Simulation summary

A neutral Sb<sub>Ga</sub> center in GaBSb<sub>2</sub> (R3m) (28-atom supercell) was studied in r²SCAN, where its average outward displacement of the defect's nearest neighbors equals 0.266 Å and its greatest distance moved by any host atom equals 0.738 Å.

A neutral V<sub>P</sub> center (next to 3 Al and 1 Ga) in AlGaP<sub>2</sub> (P3m1) (32-atom supercell) was studied in GGA-PBE, where its average outward displacement of the defect's nearest neighbors equals -0.116 Å and its greatest distance moved by any host atom equals 0.400 Å.

Within GGA-PBEsol, a neutral V<sub>Si</sub> center (next to 4 Co) in Co<sub>2</sub>NiSi<sub>6</sub> (P-3m1) (36-atom supercell) (remark: doubtful: the result may have an error that comes from the set-up or the analysis) is found to have an average outward displacement of the defect's nearest neighbors of -0.046 Å.

A neutral S vacancy in TaSnS2 (P63/mmc) (32-atom cell) was studied in GGA-PBEsol, where its average outward displacement of the defect's nearest neighbors equals -0.083 Å and its greatest distance moved by any host atom equals 0.089 Å.

Within r²SCAN, a neutral V<sub>Ti</sub> center in Zr<sub>2</sub>TiN<sub>3</sub> (I4/mmm) (30-atom supercell) is found to have an average outward displacement of the defect's nearest neighbors of 0.117 Å and a greatest distance moved by any host atom of 0.153 Å.

Within GGA-PBEsol, a neutral O vacancy in TiO2-II (Pbcn) (24-atom cell) is found to have an average outward displacement of the defect's nearest neighbors of 0.108 Å and a greatest distance moved by any host atom of 0.261 Å.

A neutral V<sub>In</sub> center in GaInSb<sub>2</sub> (P3m1) (36-atom supercell) was studied in LDA, where its average outward displacement of the defect's nearest neighbors equals -0.488 Å and its greatest distance moved by any host atom equals 0.539 Å.

A neutral V<sub>Se</sub> center (next to 3 Ti) in TiPtSe<sub>4</sub> (P-3m1) (24-atom supercell) was studied in PBE+D3(BJ), where its average outward displacement of the defect's nearest neighbors equals 0.268 Å and its greatest distance moved by any host atom equals 0.286 Å.

A neutral V<sub>N</sub> center in willemite-II silicon nitride (I-43d) (28-atom supercell) was studied in GGA-PBEsol, where its average outward displacement of the defect's nearest neighbors equals -0.062 Å and its greatest distance moved by any host atom equals 0.079 Å.

A neutral V<sub>As</sub> center in GaAlNAs (R3m) (28-atom supercell) was studied in GGA-PBEsol, where its average outward displacement of the defect's nearest neighbors equals -0.211 Å and its greatest distance moved by any host atom equals 0.477 Å.

A neutral V<sub>Si</sub> center (site 1 of 5) in Ge<sub>3</sub>Si<sub>5</sub> (Cm) (32-atom supercell) was studied in GGA-PBEsol, where its average outward displacement of the defect's nearest neighbors equals -0.361 Å and its greatest distance moved by any host atom equals 0.509 Å.

A neutral V<sub>S</sub> center in PbSnSSe (R3m) (28-atom supercell) was studied in GGA-PBE, where its average outward displacement of the defect's nearest neighbors equals -0.038 Å and its greatest distance moved by any host atom equals 0.166 Å.

A neutral Nb vacancy in NbSF2 (P4/mmm) (32-atom cell) was studied in GGA-PBE, where its average outward displacement of the defect's nearest neighbors equals 0.213 Å and its greatest distance moved by any host atom equals 2.335 Å.

A neutral V<sub>C</sub> center (next to 6 Ti) in NbTi<sub>3</sub>C<sub>4</sub> (R-3m) (32-atom supercell) was studied in LDA, where its average outward displacement of the defect's nearest neighbors equals 0.083 Å and its greatest distance moved by any host atom equals 0.087 Å.

A neutral V<sub>Li</sub> center in LiCrO<sub>2</sub> (lithium chromium oxide) (C2/m) (32-atom supercell) was studied in GGA-PBE, where its average outward displacement of the defect's nearest neighbors equals 0.066 Å and its greatest distance moved by any host atom equals 0.122 Å.

Within GGA-PBEsol, a neutral V<sub>Sn</sub> center (10-fold site) in Zr<sub>2</sub>IrAuSn<sub>2</sub> (R3m) (24-atom supercell) is found to have an average outward displacement of the defect's nearest neighbors of -0.005 Å and a greatest distance moved by any host atom of 0.074 Å.